BiP3O9 (P21/c), holes
functional: HSE06 + spin-orbit coupling
S at carrier concentration 1e+18 cm⁻³ and T = 600 K: 667 μV/K
S at carrier concentration 1e+19 cm⁻³ and T = 600 K: 469 μV/K
S at carrier concentration 1e+20 cm⁻³ and T = 600 K: 273 μV/K
S at carrier concentration 1e+21 cm⁻³ and T = 600 K: 95 μV/K

CaCu2O2 (I41/amd), conduction-band electrons
functional: r2SCAN + spin-orbit coupling
S at carrier concentration 1e+18 cm⁻³ and T = 600 K: -416 μV/K
S at carrier concentration 1e+19 cm⁻³ and T = 600 K: -226 μV/K
S at carrier concentration 1e+20 cm⁻³ and T = 600 K: -82 μV/K

melilite-type Ca2ZnSi2O7, p-type carriers
functional: HSE06 + spin-orbit coupling
S at carrier concentration 1e+18 cm⁻³ and T = 600 K: 747 μV/K
S at carrier concentration 1e+19 cm⁻³ and T = 600 K: 549 μV/K
S at carrier concentration 1e+20 cm⁻³ and T = 600 K: 352 μV/K
S at carrier concentration 1e+21 cm⁻³ and T = 600 K: 164 μV/K

SrGaGeH (P3m1), holes
functional: HSE06 + spin-orbit coupling
S at carrier concentration 1e+18 cm⁻³ and T = 600 K: 502 μV/K
S at carrier concentration 1e+19 cm⁻³ and T = 600 K: 311 μV/K
S at carrier concentration 1e+20 cm⁻³ and T = 600 K: 154 μV/K
S at carrier concentration 1e+21 cm⁻³ and T = 600 K: 62 μV/K

orthorhombic magnesium germanium nitride (Pna21), conduction-band electrons
functional: r2SCAN + spin-orbit coupling
S at carrier concentration 1e+18 cm⁻³ and T = 600 K: -412 μV/K
S at carrier concentration 1e+19 cm⁻³ and T = 600 K: -221 μV/K
S at carrier concentration 1e+20 cm⁻³ and T = 600 K: -75 μV/K

MgP2O6 (C2/c), electrons
functional: r2SCAN + spin-orbit coupling
S at carrier concentration 1e+18 cm⁻³ and T = 600 K: -498 μV/K
S at carrier concentration 1e+19 cm⁻³ and T = 600 K: -302 μV/K
S at carrier concentration 1e+20 cm⁻³ and T = 600 K: -127 μV/K

paralaurionite (lead hydroxychloride), p-type carriers
functional: r2SCAN + spin-orbit coupling
S at carrier concentration 1e+18 cm⁻³ and T = 600 K: 683 μV/K
S at carrier concentration 1e+19 cm⁻³ and T = 600 K: 484 μV/K
S at carrier concentration 1e+20 cm⁻³ and T = 600 K: 288 μV/K
S at carrier concentration 1e+21 cm⁻³ and T = 600 K: 106 μV/K

Pb2As3O6Br (P21/m), p-type carriers
functional: HSE06 + spin-orbit coupling
S at carrier concentration 1e+18 cm⁻³ and T = 600 K: 717 μV/K
S at carrier concentration 1e+19 cm⁻³ and T = 600 K: 519 μV/K
S at carrier concentration 1e+20 cm⁻³ and T = 600 K: 322 μV/K
S at carrier concentration 1e+21 cm⁻³ and T = 600 K: 140 μV/K

Ba2SrO3 (Fddd), conduction-band electrons
functional: HSE06 + spin-orbit coupling
S at carrier concentration 1e+18 cm⁻³ and T = 600 K: -605 μV/K
S at carrier concentration 1e+19 cm⁻³ and T = 600 K: -407 μV/K
S at carrier concentration 1e+20 cm⁻³ and T = 600 K: -216 μV/K
S at carrier concentration 1e+21 cm⁻³ and T = 600 K: -62 μV/K

TlInS2 (thallium indium disulfide) (R-3m), p-type carriers
functional: HSE06 + spin-orbit coupling
S at carrier concentration 1e+18 cm⁻³ and T = 600 K: 540 μV/K
S at carrier concentration 1e+19 cm⁻³ and T = 600 K: 343 μV/K
S at carrier concentration 1e+20 cm⁻³ and T = 600 K: 156 μV/K
S at carrier concentration 1e+21 cm⁻³ and T = 600 K: 52 μV/K

Rb2LaNb2O7Cl (P4/mmm), conduction-band electrons
functional: HSE06 + spin-orbit coupling
S at carrier concentration 1e+18 cm⁻³ and T = 600 K: -554 μV/K
S at carrier concentration 1e+19 cm⁻³ and T = 600 K: -357 μV/K
S at carrier concentration 1e+20 cm⁻³ and T = 600 K: -169 μV/K
S at carrier concentration 1e+21 cm⁻³ and T = 600 K: -30 μV/K

BaCa2BiAs (P4mm), holes
functional: HSE06 + spin-orbit coupling
S at carrier concentration 1e+18 cm⁻³ and T = 600 K: 615 μV/K
S at carrier concentration 1e+19 cm⁻³ and T = 600 K: 418 μV/K
S at carrier concentration 1e+20 cm⁻³ and T = 600 K: 229 μV/K
S at carrier concentration 1e+21 cm⁻³ and T = 600 K: 85 μV/K